When a (010) slab of Y-Ni compound YNi (Cmcm) (no spin) is calculated with DFT-r2SCAN, the surface energy is 0.94 J/m².
We ran r2SCAN+rVV10 on the (11-20) surface of HgCdZn(SH)S2Cl (P3m1) and found that its semilocal electron affinity is 4.63 eV and its semilocal ionisation energy is 5.86 eV.
When Be$_{4}$N$_{2}$O (R3m) is calculated with DFT-HSE06, the computed least direct gap is 7.11 eV.
When HgMgN$_{4}$Si$_{2}$ (I$\bar{4}$) is calculated with DFT-r2SCAN, the electronic permittivity by r2SCAN is 5.38.
When a (100)-oriented CaCuO$_{3}$SScSr surface (P4/nmm) is calculated with DFT-r2SCAN, the surface energy is 0.89 J/m².
When B$_{2}$Co$_{5}$Si (I4/mcm) is calculated with DFT-r2SCAN, the bulk modulus is 247 GPa.
We ran DFT-HSE06 on La$_{2}$MgO$_{2}$Se$_{2}$ (P4$_{2}$/nmc) and found that its computed band gap is 3.54 eV.
When a (112)-oriented Ca$_{7}$F$_{48}$LiTe$_{8}$ surface (I4mm) is calculated with DFT-r2SCAN (remark: perhaps lowered by a distortion), the surface energy is 0.42 J/m².
We ran DFT-r2SCAN on nickel thorium oxide (Ni$_{2}$Th$_{13}$O$_{24}$) (P4/mmm) and found that its volume is 15.1 Å³ per atom.
When BaFeO4 (Pnma) (compare: mixture) is calculated with PBEsol against the same mixture relaxed again, the energy in PBEsol above the mixture of its competing phases is -73 meV per atom.
When Ge$_{15}$Hf$_{8}$O$_{48}$Ru (P1) is calculated with DFT-HSE06, the computed band gap with spin-orbit coupling is 3.04 eV.
We ran DFT-r2SCAN on a neutral vacant O site in lithium vanadium oxide (Li$_{3}$VO$_{4}$) (I$\bar{4}$2m) and found that its change of the net moment by a vacancy is 0.00 μB.